According to HSE06 + spin-orbit coupling, electrons in Mg2SnO4 (Pbam) has a highest power factor normalised by the relaxation time at 300 K of 2.4 ×10¹⁰ W/(m K² s), a highest power factor normalised by the relaxation time at 600 K of 6.6 ×10¹⁰ W/(m K² s) and a highest power factor normalised by the relaxation time at 900 K of 12 ×10¹⁰ W/(m K² s). At the r2SCAN+rVV10 level, CaSn4Te5 (calcium tin telluride) (Immm) (at 300 K) shows a grain-interior phonon thermal conductivity parallel to a at 100 nm grain size of 1.0 W/m·K, a grain-interior phonon thermal conductivity parallel to b at 100 nm grain size of 1.7 W/m·K and a lattice thermal conductivity κL of an individual 100 nm crystallite along the c axis of 0.82 W/m·K. At the HSE06 level, Lu3NbO7 (lutetium niobium oxide) (P-1) shows an electronic dielectric constant of 4.24, an optical index n of 2.06, a birefringence Δn of 0.073, an optical reflectivity at photon energies below Eg of 0.120 and an αel of 17.3 Å³ per formula unit. According to r2SCAN, Ba2YbBiO6 (barium ytterbium bismuth oxide) (R-3) (at 300 K) has a κph of 2.2 W/m·K, a kL (no isotope scattering) of 2.2 W/m·K, a lattice thermal conductivity at a grain size of 100 nm of 2.0 W/m·K, a phononic thermal diffusivity of 0.96 mm²/s, a ρc_v of 2.27 MJ/(m³ K) and a specific-heat-weighted anharmonic phonon linewidth in percent of frequency of 3.4. According to HSE06, the Sn 3d5/2 core level of TiSnO4 (I41md) has an EB referred to the valence-band maximum (VBM) of 481.08 eV. At the r2SCAN + spin-orbit coupling level, holes in RhSbSe (P213) (remark: The undoped crystal's own electrons and holes change the coefficient by 10 μV/K or more up to 10¹⁹ per cm³ at 900 K, and the second set's often at heavier doping and lower temperature too. Those values hang on the gap, and on giving electrons and holes the same relaxation time. r2SCAN usually makes a gap too narrow. HSE06 gives these bands a gap of 1.13 eV) shows a S (600 K, doping 1e+18 cm⁻³) of 655 μV/K, a S (600 K, doping 1e+19 cm⁻³) of 463 μV/K, a S (600 K, doping 1e+20 cm⁻³) of 271 μV/K and a S (600 K, doping 1e+21 cm⁻³) of 108 μV/K. At the HSE06 + spin-orbit coupling level, As2Se3 (P-1) shows a 900 K conductivity-to-relaxation-time ratio (undoped) of 6e-05 ×10¹⁸ per Ω m s. According to r2SCAN+rVV10, Ca2Bi (I4/mmm) has a temperature derivative of thermal pressure in the a direction at 300 K of 1.8 MPa/K, a compressive thermal stress along b per unit temperature rise in a fixed cell at 300 K of 1.8 MPa/K and a c-axis thermal pressure coefficient at 300 K of 1.9 MPa/K. At the HSE06 + spin-orbit coupling level, holes in CsAu2F7 (cesium gold fluoride) (C2/c) (remark: The holes are so heavy that they may hop rather than move in bands, which the calculation assumes) shows a S (300 K, doping 1e+18 cm⁻³) of 706 μV/K, a S (300 K, doping 1e+19 cm⁻³) of 508 μV/K, a S (300 K, doping 1e+20 cm⁻³) of 311 μV/K and a S (300 K, doping 1e+21 cm⁻³) of 125 μV/K. At the r2SCAN level, FeMo3S4 (iron molybdenum sulfide) (P-1) shows a mean Fe on-site force constant of 87 N/m, a mean Mo on-site force constant of 358 N/m and a mean S on-site force constant of 166 N/m. According to HSE06 + spin-orbit coupling, holes in CaTeO4 (Pbcn) has a S (300 K, doping 1e+18 cm⁻³) of 702 μV/K, a S (300 K, doping 1e+19 cm⁻³) of 504 μV/K, a S (300 K, doping 1e+20 cm⁻³) of 308 μV/K and a S (300 K, doping 1e+21 cm⁻³) of 134 μV/K. At the r2SCAN+U level, Ba2FeO4 (P21/c) shows a vibrational free energy at 50 K of 49 meV atom⁻¹, a vibrational free energy at 100 K of 46 meV atom⁻¹, a vibrational free energy at 200 K of 30 meV atom⁻¹, a vibrational free energy at 298 K of 5 meV atom⁻¹, a vibrational free energy at 600 K of -110 meV atom⁻¹ and a vibrational free energy at 1000 K of -320 meV atom⁻¹. At the r2SCAN level, sibirskite (CaBO2(OH)) shows a convex hull distance ΔE_hull of 0.0 meV atom⁻¹, an E_coh per atom of 5.76 eV/atom and a mass per unit volume of 2.61 g/cm3. At the r2SCAN level, the O 1s core level of Lu2Si2O7 (C2/m) (reference: IrO2, in space group 136) shows an EB referred to the valence-band maximum (VBM) of 528.76 eV, a binding energy shift ΔEB of -1.24 eV, a core-level binding energy shift due to initial-state effects of -3.83 eV and a core-hole screening contribution to the binding energy shift of 2.59 eV. At the r2SCAN level, YCu2InO4 (P-3m1) shows an average volume per atom of 14.5 Å^3/atom. According to r2SCAN+rVV10, CdSnAsP (R3m) (at 300 K) has a third- to second-order force ratio F3/F2 in percent at classical thermal displacements of 18, a percentage contribution of four-phonon processes to the scattering of heat-carrying phonons of 25 and an off-diagonal contribution to lattice thermal conductivity in percent of 0.00. According to r2SCAN, RbNaMgP2O7 (Cmc21) has a computed direct band gap of 4.88 eV. According to HSE06 + spin-orbit coupling, holes in orthorhombic perovskite YGaO3 has a highest power factor normalised by the relaxation time at 300 K of 18 ×10¹⁰ W/(m K² s), a highest power factor normalised by the relaxation time at 600 K of 28 ×10¹⁰ W/(m K² s) and a highest power factor normalised by the relaxation time at 900 K of 29 ×10¹⁰ W/(m K² s). At the r2SCAN+U and HSE06 level, SnMoO4 (Cmmm) shows a static dielectric constant of 15.2. According to r2SCAN, rhombohedral DyOF (at 300 K) has a third- to second-order force ratio F3/F2 in percent at classical thermal displacements of 15, a percentage contribution of four-phonon processes to the scattering of heat-carrying phonons of 5 and an off-diagonal contribution to lattice thermal conductivity in percent of 4. At the r2SCAN + spin-orbit coupling level, SrCaZnSb2 (strontium calcium zinc antimonide) (Cmc21) (remark: The undoped crystal's own electrons and holes change the coefficient by 10 μV/K or more up to 10¹⁹ per cm³ at 600 K and up to 10¹⁹ at 900 K, and the second set's often at heavier doping and lower temperature too. Those values, of which some even have their sign reversed, hang on the gap, and on giving electrons and holes the same relaxation time. r2SCAN usually makes a gap too narrow. HSE06 gives these bands a gap of 0.42 eV) shows an a-axis electrical conductivity per relaxation time σ/τ of the undoped material at 300 K of 0.0086 ×10¹⁸ per Ω m s, an a-axis electrical conductivity per relaxation time σ/τ of the undoped material at 600 K of 0.34 ×10¹⁸ per Ω m s, an a-axis electrical conductivity per relaxation time σ/τ of the undoped material at 900 K of 1.5 ×10¹⁸ per Ω m s, an intrinsic electrical conductivity in the b direction divided by the relaxation time at 300 K of 0.0028 ×10¹⁸ per Ω m s, an intrinsic electrical conductivity in the b direction divided by the relaxation time at 600 K of 0.11 ×10¹⁸ per Ω m s and an intrinsic electrical conductivity in the b direction divided by the relaxation time at 900 K of 0.47 ×10¹⁸ per Ω m s. At the r2SCAN level, GeAs4S8 (F-43m) shows a static dielectric constant of 30.7. At the r2SCAN level, HgBeS2 (I-42d) (at 300 K) shows a grain-interior phonon thermal conductivity parallel to a at 100 nm grain size of 1.5 W/m·K, a grain-interior phonon thermal conductivity parallel to b at 100 nm grain size of 1.5 W/m·K and a lattice thermal conductivity κL of an individual 100 nm crystallite along the c axis of 1.4 W/m·K. At the HSE06 level, IrTa(PO4)3 (P1) shows an electronic dielectric constant of 3.39, an optical index n of 1.84, a birefringence Δn of 0.047, an optical reflectivity at photon energies below Eg of 0.087 and an αel of 24.1 Å³ per formula unit.